Calculated properties

Ni2GeSi (Pmm2); WC; mean density of states in a window of roughly ±0.2 eV centred on E_F: 0.308 states/eV per atom; average Fermi velocity: 5.868 10⁵ m/s